DFT results

crystal & symmetry & case & method & remark & result \\
\hline
BiW4O12 & Fmmm & - & r2SCAN+U & - & occupation n_2p per O atom 4.9; centre of gravity of the occupied O 2p states with respect to the Fermi energy -5.24 eV \\
SrGeS$_{2}$ & Pm & - & DFT-r2SCAN & - & root-mean-square displacement of Sr along one axis at 298 K 0.100 Å; root-mean-square displacement of Ge along one axis at 298 K 0.107 Å; root-mean-square displacement of S along one axis at 298 K 0.104 Å \\
palladium dinitrate & P2$_{1}$/c & at 300 K & r2SCAN+rVV10 & - & median phonon scattering time for heat-carrying modes in the direction of best heat conduction 5.2 ps \\
Cs2US2Cl2 & I4/mmm & - & r2SCAN+rVV10 & - & mean atoms-in-molecules (AIM) charge on Cs 0.85 e; mean atoms-in-molecules (AIM) charge on U 2.17 e; mean atoms-in-molecules (AIM) charge on S -1.15 e; mean atoms-in-molecules (AIM) charge on Cl -0.78 e \\
La$_{4}$RuSb & P2$_{1}$/m & recoil-free γ-ray resonance absorption by ruthenium-99 & DFT-r2SCAN & - & Ru isomer shift relative to Ru metal 0.19 mm/s; eQV_zz(Ru) 0.76 mm/s; main component V$_{zz}$ of the EFG tensor at Ru 9.85 ×10²¹ V/m²; η of the EFG at Ru 0.07 \\
Cs$_{4}$U$_{3}$S$_{10}$ & Cmcm & - & r2SCAN+rVV10 & - & nearest-neighbour bond length d(U–S) 2.44 Å; nearest-neighbour bond length d(Cs–S) 3.54 Å \\
Ba2Hf3O8 & C2/m & La on Ba's site, in the growth that favours it most & r2SCAN with HSE06 band edges & further charges may be stable & formation energy with the Fermi level at midgap -1.60 eV \\
tetragonal BaTiO3 & P4mm & Cl on O's site, site 1b at 0.5 0.5 0.04, in the growth that favours it most & r2SCAN with HSE06 band edges & further charges may be stable; By its imaginary polar vibration the perfect crystal would distort at 0 K, and these numbers are for the undistorted form & formation energy with the Fermi level at midgap 0.64 eV \\
U2(C2O4)F6·2H2O & C2/c & at 300 K & r2SCAN+U & - & median free path ℓ of the phonons that carry heat 28 nm; median phonon lifetime (heat-carrying modes) 10 ps \\
Mg$_{2}$HfO$_{4}$ & C2/m & Mn atom occupying a Hf lattice site & r2SCAN with HSE06 band edges & further charges may be stable & luminescence band width at room temperature for capture of a hole by the defect with charge -1 0.70 eV \\
WMo$_{3}$Se$_{4}$S$_{4}$ & P3m1 & mobile electrons & HSE06 + SOC & - & highest power factor normalised by the relaxation time at 600 K with a Seebeck coefficient of magnitude no less than 100 microvolts per K 8.1 ×10¹⁰ W/(m K² s); highest power factor normalised by the relaxation time at 900 K with a Seebeck coefficient of magnitude no less than 100 microvolts per K 13 ×10¹⁰ W/(m K² s) \\
P2O5 & Fdd2 & at 300 K & DFT-r2SCAN & - & % of heat-carrying phonon scattering from 4ph processes 6; percentage of κ$_{lat}$ carried by phonon coherences 8 \\
BiP5 & P21/m & - & r2SCAN + SOC & The undoped crystal's own electrons and holes change the coefficient by 10 μV/K or more up to 10²⁰ per cm³ at 300 K, up to 10²⁰ at 600 K and up to 10²⁰ at 900 K, and the second set's often at heavier doping and lower temperature too. Those values, of which some even have their sign reversed, hang on the overlap, and on giving electrons and holes the same relaxation time. r2SCAN can close a real gap. HSE06 gives these bands no gap & Seebeck coefficient S (undoped, DOS scattering, 300 K) 9 μV K⁻¹ \\
TiTaNb & P3m1 & - & DFT-r2SCAN & - & elastic constant C$_{14}$ 6.1 GPa \\
MgHgSe$_{2}$ & Pmn2$_{1}$ & - & r2SCAN+rVV10 & - & absolute value of eQV_zz/h at the mercury nucleus 11.3 MHz; position of the highest-frequency peak in the mercury NQR spectrum 6.14 MHz \\
NiRh$_{6}$Pt & C2/m & - & r2SCAN + SOC & - & Ni orbital moment for magnetization along [1 0 0.44] 0.066 Bohr magnetons \\